Task: estimate the HISS result for a sheet of orthorhombic SiAs2 in Pbam (2 layers).
Answer: theoretical Eg 2.14 eV

Task: estimate the PBEsol result for a neutral Ni vacancy (site 2 of 2) in CrRhNi2 in F222 (32-site supercell) (remark: doubtful).
Answer: cell spin magnetic moment 0.000 Bohr magnetons